Crystal  Space group  Case  Theory  Calculated band gap [eV]
CsCaP  #129  at 4 GPa  r²SCAN  1.8